Simulation summary

TiNbMo14 (No. 65) (+3% strain applied along the [001] axis) was studied in DFT-r2SCAN, where its lattice constant a equals 6.299 Å, its lattice constant b equals 8.837 Å, its lattice constant c equals 9.196 Å, its density equals 9.630 g/cm³, its mean distance to the nearest neighbour equals 2.708 Å and its shortest distance from Ti to its first shell of neighbours equals 2.713 Å.
Within DFT-HSE06, Pb3ZnS2Te2 (No. 156) is found to have a calculated band gap of 1.5 eV.
Within DFT-HSE06, Co3Pd5 (No. 123) (+3% biaxial strain in (001), no Poisson relaxation) is found to have a density of states within about 0.2 eV of the Fermi level of 0.322 states/eV per atom, a spin polarisation near the Fermi level of -38.19 % and a largest spin moment on one atom of 2.495 μB.
Co3Ga (No. 225) was studied in MACE-MPA-0 (machine-learned potential), where its shear modulus (Hill average) equals 62.39 GPa, its Young's modulus (Hill average) equals 169.4 GPa, its elastic constant C11 equals 223.1 GPa, its elastic constant C12 equals 186.7 GPa, its elastic constant C44 equals 132.9 GPa and its Poisson's ratio (Hill average) equals 0.358.
Cu2ZnSi2 (C2/m) (+2% biaxial strain in the (001) plane, other dimensions held) was studied in DFT-HSE06, where its calculated band gap equals 0.0 eV.
Within DFT-r2SCAN, BaSbTe2F (No. 123) is found to have a density of 5.606 g/cm³, a mean distance to the nearest neighbour of 2.826 Å, a lattice constant a of 5.947 Å, a lattice constant c of 4.466 Å and a mean distance from the Sb site to its 2 nearest neighbours of 2.233 Å.
Within DFT-PBEsol, Sr2LaO3F (No. 129) is found to have a volume of 19 Å³/atom.
NbTiCSi (No. 160) was studied in PET-MAD-S 1.6 (machine-learned potential), where its shear modulus (Hill average) equals 104.1 GPa, its Young's modulus (Hill average) equals 259.9 GPa, its elastic constant C11 equals 283.1 GPa, its elastic constant C12 equals 98.48 GPa, its elastic constant C13 equals 111.5 GPa and its elastic constant C33 equals 354.1 GPa.
C4H10Cl2N10Zn (No. 15) (under biaxial strain of +1.2% in the (001) plane) was studied in ωB97X, where its calculated smallest direct gap equals 10.55 eV.
Sn3P4 (No. 215) was studied in PET-OMat-S (machine-learned potential), where its energy of formation equals 0.1 eV/atom.
Within PET-OMat-S (machine-learned potential), Y2C3 (I-43d) (+0.8% uniaxial strain along [001]) is found to have a volume of 14 Å³/atom.
Bi2InS4I (No. 12) (+3% biaxial strain in (001), no Poisson relaxation) was studied in DFT-r2SCAN, where its mean electron mass equals 0.40 m_e.
Within PBEsol+DMFT, PtCo3Pd (No. 44) (in the FeCo3Pd lattice) is found to have a calculated band gap of 0.0 eV.
CsNaPo (P4/nmm) was studied in DFT-PBEsol, where its lowest optical phonon at the zone centre (negative if imaginary) equals 37.64 cm⁻¹, its mean electronic relative permittivity equals 5.053, its onset of strong absorption (10 per μm) equals 2.556 eV, its reflectance at 589 nm equals 21.87 %, its refractive index at 589 nm equals 2.729 and its extinction coefficient at 589 nm equals 0.255.
Within GAM, SrPd3B (Imma) is found to have a volume of 19 Å³/atom.
Within PET-OMat-S (machine-learned potential), Fe4IrPdSi2 (No. 115) is found to have an elastic constant C44 of 81.61 GPa, a Poisson's ratio (Hill average) of 0.360, a longitudinal speed of sound in a polycrystal of 5.258 km/s, a transverse speed of sound in a polycrystal of 2.458 km/s and an elastic Debye temperature of 354.9 K.